## ScCuIn (P63/mmc)
DFT-LDA results
density of states N(E) averaged over approximately EF ± 0.4 eV: 0.723 states/eV per atom

## Nb8Al (Fmmm), Zr substituting for Nb (next to 2 Al and 12 Nb), 3.12% Zr
HSE06 hybrid DFT results
density of states N(E) averaged over approximately EF ± 0.4 eV: 0.829 states/eV per atom

## tetragonal PdIrLaAs2 (P4/nmm), Zr incorporated on the La sublattice, site fraction 1/8
r2SCAN+SOC results
density of states N(E) averaged over approximately EF ± 0.4 eV: 0.404 states/eV per atom

## monoclinic Zr2HfScN (P2/m), Ti incorporated on the Zr sublattice, site fraction 1/12
mBEEF results
density of states N(E) averaged over approximately EF ± 0.4 eV: 0.879 states/eV per atom

## orthorhombic Al5Co6Nb (Cmmm), neutral antisite Nb on the Al sublattice (site 3 of 3), 36 atoms per supercell
SOGGA results
density of states N(E) averaged over approximately EF ± 0.4 eV: 0.572 states/eV per atom
spin polarization near the Fermi level: 25.17 %
total spin magnetic moment of the cell: 7.745 μB
maximum atom-resolved spin moment: 0.506 μB

## Cu2Sb2S5, nanosheet
r2SCAN+D3(BJ)-ATM results
density of states N(E) averaged over approximately EF ± 0.4 eV: 0.534 states/eV per atom

## cubic NbRb2Cl6 (Fm-3m)
r2SCAN+SOC results
density of states N(E) averaged over approximately EF ± 0.4 eV: 0.784 states/eV per atom

## tetragonal BiSn4La3 (I4/mcm), Sb incorporated on the Bi sublattice, site fraction 1/4
r2SCAN+SOC results
density of states N(E) averaged over approximately EF ± 0.4 eV: 0.535 states/eV per atom

## Mg12PtIn3 (P4/mmm), neutral In vacancy (site 1 of 2), 32-atom cell
r2SCAN+D3(BJ)+SOC results
density of states N(E) averaged over approximately EF ± 0.4 eV: 0.401 states/eV per atom

## tetragonal MnTaTi2 (P4/mmm)
HSE06 hybrid DFT results
density of states N(E) averaged over approximately EF ± 0.4 eV: 0.584 states/eV per atom

## tetragonal Au4MgBa2Si3 (P-4m2), neutral vacant Si site (4-fold site), 40 atoms per supercell
HISS results
density of states N(E) averaged over approximately EF ± 0.4 eV: 0.348 states/eV per atom

## tetragonal VTi2CN2 (I4/mmm), Ni incorporated on the vanadium sublattice, site fraction 1/5
r2SCAN meta-GGA results
density of states N(E) averaged over approximately EF ± 0.4 eV: 0.386 states/eV per atom

## SrSc2In3 (P4/mmm), Pb substituting for In (14-fold site), 1 in 12
r2SCAN meta-GGA results
density of states N(E) averaged over approximately EF ± 0.4 eV: 0.696 states/eV per atom

## tetragonal Al8CuRhTi2 (P4/mmm)
optB86b-vdW results
density of states N(E) averaged over approximately EF ± 0.4 eV: 0.542 states/eV per atom

## Ag10In3SnSb2 (Pm), neutral O interstitial, 32-atom cell
GGA-PBEsol results
density of states N(E) averaged over approximately EF ± 0.4 eV: 0.305 states/eV per atom

## monoclinic CuTi10Sb5 (C2), neutral H interstitial, 32 atoms per supercell
HSE06 hybrid DFT results
density of states N(E) averaged over approximately EF ± 0.4 eV: 0.543 states/eV per atom

## cubic Al16Ir7Ti6 (Fm-3m), Pd incorporated on the Ir sublattice (site 1 of 2), site fraction 1/7
vdW-DF-cx results
density of states N(E) averaged over approximately EF ± 0.4 eV: 0.463 states/eV per atom

## hexagonal zirconium(II) oxide (P-62m), Rh incorporated on the Zr sublattice (6-fold site), site fraction 1/18
GGA-PBEsol results
density of states N(E) averaged over approximately EF ± 0.4 eV: 0.235 states/eV per atom

## orthorhombic InAu6Cu2 (Immm)
r2SCAN meta-GGA results
density of states N(E) averaged over approximately EF ± 0.4 eV: 0.288 states/eV per atom

## hexagonal Ni3SrSi2 (P6_3/mmc), neutral vacant Ni site (7-fold site), 36 atoms per supercell
r2SCAN+rVV10 results
density of states N(E) averaged over approximately EF ± 0.4 eV: 0.459 states/eV per atom

## triclinic BiY6P2Te3 (P-1), neutral vacant Y site (next to 1 Bi, 2 P and 3 Te), 36 atoms per supercell
GGA-PBEsol results
remark: doubtful: the average over energy may be far from the value at the Fermi level itself, and can even change the other way
density of states N(E) averaged over approximately EF ± 0.4 eV: 0.315 states/eV per atom

## tetragonal AlGa4Ir (I4/mcm)
SOGGA results
density of states N(E) averaged over approximately EF ± 0.4 eV: 0.389 states/eV per atom

## NiFe2Te2, Ga incorporated on the Fe sublattice in a sheet, site fraction 1/8
GGA-PBEsol results
density of states N(E) averaged over approximately EF ± 0.4 eV: 0.812 states/eV per atom
spin polarization near the Fermi level: -26.88 %
maximum atom-resolved spin moment: 2.383 μB

## tetragonal Ti5Se4 (I4/m), La incorporated on the Ti sublattice (7-fold site), with 6.67% lanthanum
GGA-PBEsol results
density of states N(E) averaged over approximately EF ± 0.4 eV: 0.801 states/eV per atom

## rock-salt hafnium(IV) carbide, Au incorporated on the Hf sublattice, site fraction 1/16
HSE06 hybrid DFT results
density of states N(E) averaged over approximately EF ± 0.4 eV: 0.132 states/eV per atom

## orthorhombic Al6Co (Fmmm)
r2SCAN meta-GGA results
density of states N(E) averaged over approximately EF ± 0.4 eV: 0.376 states/eV per atom

## tetragonal Co9YSi2 (I4_1/amd), Pt incorporated on the Co sublattice (12-fold site), site fraction 1/18
GGA-PBEsol results
density of states N(E) averaged over approximately EF ± 0.4 eV: 1.159 states/eV per atom
spin polarization near the Fermi level: -37.33 %
total spin magnetic moment of the cell: 17.15 μB
maximum atom-resolved spin moment: 1.114 μB

## orthorhombic W3Nb5 (Cmmm)
r2SCAN meta-GGA results
density of states N(E) averaged over approximately EF ± 0.4 eV: 0.907 states/eV per atom
Hill-averaged shear modulus GH: 45.99 GPa
Young's modulus (Voigt–Reuss–Hill average): 129.1 GPa
Voigt-Reuss-Hill Poisson ratio ν_VRH: 0.403
longitudinal wave speed cL in a polycrystal: 4.788 km s⁻¹
vt (polycrystal): 1.928 km s⁻¹

## tetragonal CoCdO2 (P4/mmm)
r2SCAN+SOC results
density of states N(E) averaged over approximately EF ± 0.4 eV: 0.357 states/eV per atom
maximum atom-resolved spin moment: 2.681 μB
largest orbital moment magnitude on any atom: 0.030 μB

## cubic Cu4HfMg (F-43m), Co incorporated on the Cu sublattice, site fraction 1/16
r2SCAN meta-GGA results
density of states N(E) averaged over approximately EF ± 0.4 eV: 0.466 states/eV per atom

## tetragonal AlCuPd2 (I4/mmm), Fe incorporated on the Pd sublattice, with 6.25% iron
HISS results
density of states N(E) averaged over approximately EF ± 0.4 eV: 0.218 states/eV per atom
spin polarization near the Fermi level: -7.57 %
total spin magnetic moment of the cell: 2.559 μB
maximum atom-resolved spin moment: 2.885 μB

## WC-type niobium(III) nitride, Pt incorporated on the Nb sublattice, site fraction 1/18
SOGGA results
density of states N(E) averaged over approximately EF ± 0.4 eV: 0.158 states/eV per atom